Computed values

We ran r²SCAN on tetragonal Mn2Ni2GeSe (P-4m2) and found that its energy of formation is -0.31 eV/atom. When rhombohedral ZnBeS2 (R3m) is calculated with r²SCAN, the net moment is 0.00 μB/atom. When orthorhombic Cd2CoO4 (Fddd) is calculated with r²SCAN+U, the volume is 13.3 Å³/atom. When monoclinic KTlPbO2 (C2/m) is calculated with r²SCAN+rVV10, the bulk modulus is 34 GPa. When Ta2Ni2In (P4/mbm) is calculated with r²SCAN, the shear modulus is 68 GPa and the Young's modulus is 183 GPa. When rhombohedral Ti2FeRhSb2 (R3m) is calculated with r²SCAN, the largest atomic moment is 1.93 μB, the magnetisation is 0.00 T, the size of the spin polarisation at Fermi level is 0.0 % and the lead of parallel spins over the best other order is -4 meV per magnetic atom. When tetragonal Ti3RhCu (I4mm) is calculated with r²SCAN, the energy of formation is -0.39 eV/atom. When trigonal Y2SnC6 (P-3m1) is calculated with r²SCAN+rVV10, the volume is 14.2 Å³/atom. When rhombohedral Cs3As (R-3) is calculated with r²SCAN+rVV10, the net moment is 0.00 μB/atom. We ran r²SCAN on TaMnGe (Pnma) and found that its net moment is 0.72 μB/atom. When orthorhombic Gd3Co7Ir2B6 (Cmmm) is calculated with r²SCAN, the theoretical band gap is 0.00 eV. When tetragonal ordered In0.5Al0.5N (I-42d) is calculated with r²SCAN, the volume is 12.7 Å³/atom.